{"compound": "NaAgF₂ (sodium silver fluoride)", "space_group": "P6₃/mmc", "system": "Na_{Ag}⁰, 32-atom supercell, referenced to the pure elements", "method": "DFT (PBEsol)", "E_form [eV]": -3.47}
{"compound": "intermetallic IrPt₂CuAl₈", "space_group": "C222", "system": "Cu_{Pt}⁰ (next to 8 Al and 2 Ir), 36-atom supercell, referenced to the pure elements", "method": "DFT (r2SCAN)", "E_form [eV]": 1.22}